[r2SCAN meta-GGA] CoSi₃P₃ in #4, 300 K: lattice thermal conductivity (κl) along [100] = 33 W m-1 K-1, κL,b = 33 W m-1 K-1, LTC along the c-axis = 28 W m-1 K-1
[r2SCAN meta-GGA] europium zirconium sulfide (EuZrS₃) in #62, 300 K: lattice thermal conductivity (κl) along [100] = 2.4 W m-1 K-1, κL,b = 2.0 W m-1 K-1, LTC along the c-axis = 2.0 W m-1 K-1
[r2SCAN meta-GGA] Li₂SiF₆ in #150, 300 K: lattice thermal conductivity κL = 2.9 W m-1 K-1, κ_lat without phonon-isotope scattering = 2.9 W m-1 K-1, lattice thermal conductivity at a grain size of 100 nm = 2.5 W m-1 K-1, phonon thermal diffusivity Dph = 0.89 mm²/s, CV per unit volume = 3.21 MJ/(m³ K), heat-capacity-weighted phonon–phonon linewidth in per cent of frequency = 4.2
[r2SCAN meta-GGA] LaS2 in Pnma, at 300 K: lattice thermal conductivity (κl) along [100] = 3.0 W m-1 K-1, κL,b = 2.6 W m-1 K-1, LTC along the c-axis = 3.0 W m-1 K-1